Simulation summary

We ran PBE+D3(BJ) on Bi₂Sb₄SeTe₈ (space group #8) (+4.5% isotropic strain within the (100) plane) and found that its energy relative to the unstrained cell is 17.53 meV/atom and its mean in-plane stress, positive in tension is 1.725 GPa.